Task: estimate the r2SCAN+rVV10 result for TlSc(SO4)2 [P-3m1].
Answer: formation energy per atom -2.03 eV per atom